Calculated properties

crystal, system, method, anion energy change on optimisation from the neutral molecule's geometry [eV]
gaseous TiH4, name: titanium tetrahydride, ωB97M-V//ωB97X-D3(BJ), -0.28